Calculated properties

Sc₂Ge₂Te₅ (P3̄m1), P3̄m1 ordering, 43% unlike pairs | rev-vdW-DF2 | ΔE relative to the P3̄m1 ordered structure (29% unlike pairs): 9.189 meV/atom